crystal & space group & case & method & remark & site spin magnetisation (Voronoi-cell integration) [electrons] \\
\hline
monoclinic HfO₂ & P2₁/c, monoclinic & complex formed by a substitutional yttrium impurity at the hafnium site and a substitutional lanthanum impurity at the hafnium site, charge -1, spin 1/2, about C1 symmetry, nucleus: Hf with 7 O at 2.03 to 2.30 Å, 4.0 Å from the atom with the most spin & PBEsol on HSE06 geometries & this charge is never the stable one & 0.007 \\